First-principles data

Formula & Symmetry & Theory & Result \\
\hline
In2O3 & Pbca & DFT (r2SCAN) & In RMS displacement per axis at 298 K 0.064 angstrom; O RMS displacement per axis at 298 K 0.074 angstrom \\
orthorhombic GaPtCuO4 & Imma & DFT (r2SCAN) & Cu RMS displacement per axis at 298 K 0.105 angstrom; Pt RMS displacement per axis at 298 K 0.053 angstrom; Ga RMS displacement per axis at 298 K 0.065 angstrom; O RMS displacement per axis at 298 K 0.070 angstrom \\
trigonal Al2SrSi2 & P-3m1 & DFT (r2SCAN) & Sr RMS displacement per axis at 298 K 0.092 angstrom; Al RMS displacement per axis at 298 K 0.089 angstrom; Si RMS displacement per axis at 298 K 0.084 angstrom \\
CaBiF6 & R-3 & DFT (r2SCAN) & Ca RMS displacement per axis at 298 K 0.122 angstrom; Bi RMS displacement per axis at 298 K 0.116 angstrom; F RMS displacement per axis at 298 K 0.177 angstrom \\